First-principles data

Calculations on tantalum trialuminide (TaAl3) (space group I4/mmm, tetragonal) (D0_22, constant P = 4 GPa, tension ∥ [100], other stress components relaxed, stress and strain relative to the hydrostatically compressed cell) with r²SCAN (remark: past the first instability in r2SCAN) yield a lowest phonon frequency at 13.8% tensile strain (small-supercell wavevectors, translational modes excluded, negative if imaginary) of -0.75 THz.